Calculated properties

neutral Li atom interacting with a neutral Ni atom in vacuum, lowest electronic state found, spin-unrestricted
functional: scalar-relativistic r2SCAN
⟨S²⟩(R = 0.07 Å): 0.76
⟨S²⟩(R = 0.1 Å): 0.76
⟨S²⟩(R = 0.125 Å): 0.76
⟨S²⟩(R = 0.15 Å): 0.76
⟨S²⟩(R = 0.2 Å): 0.76
⟨S²⟩(R = 0.25 Å): 0.75

InGaZnO4 in the amorphous state, reaction Zn-O + HF → Zn-F + H-O of one molecule with one Zn-O bond, at one 1.97 Å bond picked as typical, with the attacked Zn bonded to 5 O, and the leaving O to 1 Ga, 1 Zn and 1 In at angles of 99° and 126° to the bond
functional: r2SCAN+rVV10
remark: this method missed its lab check on reaction energies; a learned potential made the glass; other bonds change too; the search is unsure in glasses with a metal; the molecule falls apart with no barrier; the attacked bond doesn't fully break; includes a lasting rearrangement of the glass
ΔG_rxn (25 °C, each gas at 1 bar): 0.32 eV
ΔG_rxn (400 °C, each gas at 1 bar): 0.91 eV
ΔG_rxn (900 °C, each gas at 1 bar): 1.68 eV

strontium-doped ZrO2, antipolar orthorhombic phase (Pbca), 3.12% of cation sites doped, 1.56% of oxygen sites vacant as compensation, clamped to the polar phase's (111) plane at -2% biaxial strain, in its own lowest orientation, one quasi-random Zr31SrO63 cell
functional: HSE06 on r2SCAN+rVV10 geometries
remark: not checked against measurements
calculated E_gap (counting any defect levels): 5.4 eV

Cu(100) with 1.0 I/nm² on the terrace, etch step *CuI + *I → CuI2(g) (the Cu is an adatom, and takes I from the terrace), 1.01 nm² cell
functional: transition-state theory on r2SCAN+rVV10
remark: not checked against measurements; a higher saddle may lie on the way; the products lie above the transition state
log10 k for crossing the barrier at 25 °C (k in s⁻¹): 9.4
log10 k for crossing the barrier at 250 °C (k in s⁻¹): 10.6
log10 k for crossing the barrier at 600 °C (k in s⁻¹): 11.2